[r²SCAN+rVV10] C10H10ClNO4 (space group P21/m): mean C Bader volume = 9.4 Å³, mean H Bader volume = 4.2 Å³, mean O Bader volume = 16.4 Å³, mean N Bader volume = 12.3 Å³, mean Cl Bader volume = 30.6 Å³
[r²SCAN+rVV10] K2AcPuSe4 (space group P2/m): mean K Bader volume = 21.9 Å³, mean Ac Bader volume = 25.7 Å³, mean Pu Bader volume = 22.4 Å³, mean Se Bader volume = 41.1 Å³
[r2SCAN] LaPdGaGe2 (space group I-4m2): mean La Bader volume = 22.4 Å³, mean Pd Bader volume = 20.4 Å³, mean Ga Bader volume = 16.8 Å³, mean Ge Bader volume = 19.9 Å³
[r2SCAN] MgPd6Pt2 (space group P42/mnm): mean Mg Bader volume = 5.1 Å³, mean Pd Bader volume = 15.5 Å³, mean Pt Bader volume = 18.4 Å³
[r2SCAN] Co2CrGa (space group P4/mmm): mean Co Bader volume = 12.2 Å³, mean Cr Bader volume = 9.9 Å³, mean Ga Bader volume = 11.8 Å³
[r2SCAN] Ti9Co2Ru18B8 (space group P4/mbm): mean Ti Bader volume = 9.2 Å³, mean Co Bader volume = 10.8 Å³, mean Ru Bader volume = 16.3 Å³, mean B Bader volume = 7.4 Å³
[r²SCAN+rVV10] titanium tritelluride (space group P21/m): mean Ti Bader volume = 11.2 Å³, mean Te Bader volume = 32.6 Å³
[r2SCAN] MgZr3 (space group Pmmn): mean Mg Bader volume = 6.9 Å³, mean Zr Bader volume = 28.0 Å³
[r2SCAN] AgAu2 (space group Pnma): mean Ag Bader volume = 15.4 Å³, mean Au Bader volume = 18.4 Å³
[r²SCAN+rVV10] C12H12O3SeW (space group P-1): mean W Bader volume = 13.8 Å³, mean H Bader volume = 6.4 Å³, mean C Bader volume = 10.6 Å³, mean O Bader volume = 19.7 Å³, mean Se Bader volume = 31.0 Å³
[r2SCAN] Mg4NiPt2 (space group R-3m): mean Mg Bader volume = 6.0 Å³, mean Ni Bader volume = 18.0 Å³, mean Pt Bader volume = 38.1 Å³
[r2SCAN] Pr2InGe2 (space group P4/mbm): mean Pr Bader volume = 22.5 Å³, mean In Bader volume = 29.3 Å³, mean Ge Bader volume = 26.3 Å³
[r2SCAN] CaMgNi (space group Pnma): mean Ca Bader volume = 15.2 Å³, mean Mg Bader volume = 9.8 Å³, mean Ni Bader volume = 38.0 Å³
[r2SCAN] YSc (space group Pmma): mean Y Bader volume = 26.7 Å³, mean Sc Bader volume = 31.0 Å³
[r2SCAN] Hf3Ir7Si4 (space group C2/m): mean Hf Bader volume = 12.6 Å³, mean Ir Bader volume = 19.6 Å³, mean Si Bader volume = 9.4 Å³
[r2SCAN] Zr2AuIn (space group Pmmm): mean Zr Bader volume = 16.5 Å³, mean Au Bader volume = 25.9 Å³, mean In Bader volume = 24.2 Å³